First-principles data

* epsilon-titanium monoxide, Sr substitutional on Ti (6-fold site), 1 in 18: optB88-vdW density of states N(E) averaged over approximately E_F ± 0.4 eV 0.212 states/eV per atom
* Ga6PdPtBa2 in R-3m, no. 166: PBEsol density of states N(E) averaged over approximately E_F ± 0.4 eV 0.296 states/eV per atom
* Al4RhRu3 in I4/mmm, no. 139, neutral Al on the Ru site (site 1 of 2), 40-atom cell: r2SCAN density of states N(E) averaged over approximately E_F ± 0.4 eV 0.474 states/eV per atom
* Al5RhCa in P4/mmm, no. 123, Zr substitutional on Ca, 1 in 4: PBEsol density of states N(E) averaged over approximately E_F ± 0.4 eV 0.300 states/eV per atom
* AgGeSiP3 in Cm, no. 8: r2SCAN density of states N(E) averaged over approximately E_F ± 0.4 eV 0.097 states/eV per atom
* MnP-type palladium monosilicide, Mn substitutional on Pd, 1 in 16: PBEsol density of states N(E) averaged over approximately E_F ± 0.4 eV 0.276 states/eV per atom
* Al7Mg4Ge in C2, no. 5, far pair: HISS density of states N(E) averaged over approximately E_F ± 0.4 eV 0.357 states/eV per atom
* Mo2Ta3 in I4/mmm, no. 139: r²SCAN+rVV10 density of states N(E) averaged over approximately E_F ± 0.4 eV 0.844 states/eV per atom
* AuFeSb4 in P21/c, no. 14, Pd substitutional on Au, 1 in 4: OFR2 density of states N(E) averaged over approximately E_F ± 0.4 eV 0.553 states/eV per atom
* MoWVTa in Cmmm, no. 65: r2SCAN density of states N(E) averaged over approximately E_F ± 0.4 eV 0.791 states/eV per atom
* TiRu2PbO6 in R3, no. 146, Ga substitutional on Pb, 1 in 4: PBEsol density of states N(E) averaged over approximately E_F ± 0.4 eV 0.600 states/eV per atom, spin polarisation near the Fermi level -26.39 %, M_tot per cell 6.08 Bohr magnetons, maximum spin magnetic moment on a single atom 0.531 Bohr magnetons
* Ni5PtFe2 in Cmmm, no. 65, Ru substitutional on Fe, 12.5% Ru: PBEsol density of states N(E) averaged over approximately E_F ± 0.4 eV 0.991 states/eV per atom, spin polarisation near the Fermi level -51.48 %, M_tot per cell 36.09 Bohr magnetons, maximum spin magnetic moment on a single atom 2.979 Bohr magnetons
* Sn2Pd6Te in P-62m, no. 189, Ag substitutional on Pd (13-fold site), 1 in 18: r²SCAN+rVV10 density of states N(E) averaged over approximately E_F ± 0.4 eV 0.367 states/eV per atom
* InIr2Sc in Fm-3m, no. 225: PBEsol (remark: doubtful: the average over energy may be far from the value at the Fermi level itself, and can even change the other way) density of states N(E) averaged over approximately E_F ± 0.4 eV 0.330 states/eV per atom
* ZnLaSi in I-4m2, no. 119, neutral vacant La site (next to 8 Si and 4 Zn), 30-atom cell: r2SCAN density of states N(E) averaged over approximately E_F ± 0.4 eV 0.496 states/eV per atom
* MnMg15 in P-6m2, no. 187, Zn substitutional on Mg (site 2 of 5), 1 in 30: HSE06 density of states N(E) averaged over approximately E_F ± 0.4 eV 0.344 states/eV per atom, spin polarisation near the Fermi level -6.09 %, M_tot per cell 8.85 Bohr magnetons, maximum spin magnetic moment on a single atom 4.655 Bohr magnetons
* NiV3 in Pm-3n, no. 223, Sb substitutional on Ni, 12.5% Sb: HSE06 density of states N(E) averaged over approximately E_F ± 0.4 eV 0.699 states/eV per atom
* A15 Mo3Ge in Pm-3n, no. 223, Co substitutional on Ge, 25% Co: LDA density of states N(E) averaged over approximately E_F ± 0.4 eV 0.717 states/eV per atom, spin polarisation near the Fermi level -6.15 %, M_tot per cell 0.495 Bohr magnetons, maximum spin magnetic moment on a single atom 0.400 Bohr magnetons
* Rb2OsF6 in P-3m1, neutral Cu interstitial, 27-atom cell: r2SCAN (remark: doubtful: the run may have ended in a false, metastable or unconverged electronic or spin state) density of states N(E) averaged over approximately E_F ± 0.4 eV 0.334 states/eV per atom, spin polarisation near the Fermi level -98.18 %
* Al9CuAgTi in P4mm, no. 99, neutral Ag on the Al site (next to 8 Al and 4 Ti), 24-atom cell: mBEEF density of states N(E) averaged over approximately E_F ± 0.4 eV 0.422 states/eV per atom
* Pt2SSe3 in Pm: LDA density of states N(E) averaged over approximately E_F ± 0.4 eV 0.196 states/eV per atom
* Ni3Co10Ir in P3m1, no. 156, Cu substitutional on Ni (site 1 of 3), 11.1% Cu: r2SCAN density of states N(E) averaged over approximately E_F ± 0.4 eV 0.823 states/eV per atom, spin polarisation near the Fermi level -63.54 %, M_tot per cell 61.33 Bohr magnetons, maximum spin magnetic moment on a single atom 2.067 Bohr magnetons
* GaInNb4B2 in P-6m2, no. 187, Zn substitutional on Ga, 1 in 4: HISS density of states N(E) averaged over approximately E_F ± 0.4 eV 0.218 states/eV per atom
* full-Heusler Co2FeGe, Zn substitutional on Fe, 1 in 8: PBEsol density of states N(E) averaged over approximately E_F ± 0.4 eV 0.975 states/eV per atom, spin polarisation near the Fermi level -60.73 %, M_tot per cell 39.78 Bohr magnetons, maximum spin magnetic moment on a single atom 2.847 Bohr magnetons
* AuPd5Sr8 in I-4, no. 82, Ba substitutional on Sr (next to 1 Au and 2 Pd), 1 in 16: GAM density of states N(E) averaged over approximately E_F ± 0.4 eV 0.506 states/eV per atom
* Hf15Te10Br2 in Cm, no. 8, middle pair: PBEsol density of states N(E) averaged over approximately E_F ± 0.4 eV 0.506 states/eV per atom
* titanium mononitride: PBEsol density of states N(E) averaged over approximately E_F ± 0.4 eV 0.397 states/eV per atom
* Zr8C3N4O in R-3m, no. 166, B substitutional on C, 1 in 6: HISS density of states N(E) averaged over approximately E_F ± 0.4 eV 0.205 states/eV per atom
* YCo2Zn in R3m: SOGGA density of states N(E) averaged over approximately E_F ± 0.4 eV 0.989 states/eV per atom, spin polarisation near the Fermi level -32.30 %, maximum spin magnetic moment on a single atom 1.327 Bohr magnetons
* SnSTe in I41md, no. 109, neutral S on the Sn site, 24-atom cell: LDA density of states N(E) averaged over approximately E_F ± 0.4 eV 0.348 states/eV per atom
* Al3Fe2Si in Fd-3m, no. 227: LDA density of states N(E) averaged over approximately E_F ± 0.4 eV 0.588 states/eV per atom
* Cu3La2Si in P63/mmc, no. 194, neutral vacant Cu site, 36-atom cell: HSEsol density of states N(E) averaged over approximately E_F ± 0.4 eV 0.341 states/eV per atom